First-principles data

Formula; Space group; System; Functional; Remark; Result
monoclinic zirconium(IV) oxide; P2₁/c; complex formed by Ca on the Zr site and Nb on the Zr site, charge -1; r2SCAN; such values missed their lab check; "initial-state O 1s core-level binding energy shift relative to the pristine crystal for an atom 0.6 Å from the defect center 0.11 eV; initial-state O 1s core-level binding-energy shift relative to the perfect crystal (single atom 2.4 Å from the defect center, lower value of the 2 inequivalent sites at that distance) -0.60 eV; initial-state chemical shift of the oxygen 1s binding energy, referenced to the perfect lattice, for the atom with the higher value of 2 distinct kinds lying 2.4 Å from the centre of the defect 0.12 eV; initial-state O 1s core-level binding energy shift relative to the pristine crystal for an atom 2.6 Å from the defect center -0.65 eV; initial-state O 1s core-level binding-energy shift relative to the perfect crystal (single atom 2.9 Å from the defect center, lower value of the 2 inequivalent sites at that distance) -0.07 eV; initial-state chemical shift of the oxygen 1s binding energy, referenced to the perfect lattice, for the atom with the higher value of 2 distinct kinds lying 2.9 Å from the centre of the defect 0.43 eV"
monoclinic hafnium(IV) oxide; P2₁/c; complex formed by Al on the Hf site and Sr on the Hf site, charge -3; r2SCAN; such values missed their lab check; initial-state O 1s core-level binding energy shift relative to the pristine crystal for an atom 4.3 Å from the defect center -0.97 eV